Calculated properties

| Crystal | Space group | System | Theory | Remark | Result | experiment |
|---|---|---|---|---|---|---|
| CuSrSi | P-6m2 | at the lattice parameters of SrGaSi | HISS+SOC | - | N(E) within ~0.2 eV of E<sub>F</sub> 0.471 states/eV per atom; ⟨v<sub>F</sub>⟩ 6.113 10⁵ m/s | - |
| SnPd | Cmcm | - | DFT-r2SCAN | - | N(E) within ~0.2 eV of E<sub>F</sub> 0.362 states/eV per atom; ⟨v<sub>F</sub>⟩ 8.100 10⁵ m/s | - |
| In<sub>2</sub>SrBa<sub>2</sub> | P-3m1 | - | DFT (LDA) | - | atomic volume 38.7 Å3/atom | - |
| AlGa<sub>4</sub>N<sub>5</sub> | I-4 | - | DFT-HSE06 | - | calculated E<sub>g</sub>^dir 3.500 eV | Al0.2Ga0.8N (alloy, P63mc): optical gap = 3.88 eV (film, n-type, on sapphire, from transmission cut-off near 320 nm, nominal composition, optical transmission) |
| Ta<sub>2</sub>AlLaO<sub>8</sub> | Imm2 | - | DFT-PBEsol | - | formation enthalpy -2.97 eV atom⁻¹ | - |
| GaInNa<sub>2</sub>Te<sub>4</sub> | I-42m | - | PET-MAD-S 1.6 (machine-learned potential) | - | atomic volume 36.0 Å3/atom | - |
| zinc-blende MgSe | F-43m | - | evGW0@r2SCAN | - | calculated energy band gap 4.47 eV | band gap = 4.0 eV (zincblende) |
| Si<sub>3</sub>GeSn<sub>2</sub> | P3m1 | - | DFT (LDA) | - | K<sub>0</sub> 70 GPa | - |
| Sr3Sc2Li2O5Se2 | I4/mmm | - | r2SCAN+D3(BJ) | - | atomic volume 16.2 Å3/atom | - |
| Fe<sub>2</sub>CrCSn | P4/mmm | +3% strain applied along the [001] axis | DFT-PBEsol | without LO-TO splitting | highest-frequency Γ mode without LO–TO splitting 628 1/cm | - |
| Sn<sub>2</sub>MgBeAs<sub>4</sub> | I-4 | - | DFT-PBEsol | - | θ<sub>D</sub> from the mean sound velocity 281.7 K | - |
| AlYF<sub>6</sub> | Fm-3m | biaxial ε<sub>∥</sub> = -1.5%, (001) plane | PET-OMat-S (machine-learned potential) | - | atomic volume 15.7 Å3/atom | - |
| Cr<sub>3</sub>N | P6<sub>3</sub>22 | biaxial ε<sub>∥</sub> = -4.5%, (0001) plane | DFT-r2SCAN | - | lowest Γ-point phonon frequency excluding acoustic modes (imaginary reported as negative) 138.2 1/cm | - |
| GaAlN2 | R-3m | at 4 GPa | SevenNet-l3i5 (machine-learned potential) | - | atomic volume 8.9 Å3/atom | - |
| calcium hafnate | R3c | - | DD-RSH-CAM | - | calculated energy band gap 7.86 eV | - |
| Ga<sub>7</sub>As<sub>4</sub>Sb<sub>3</sub> | R3m | - | DFT-PBEsol | - | formation enthalpy -0.20 eV atom⁻¹ | - |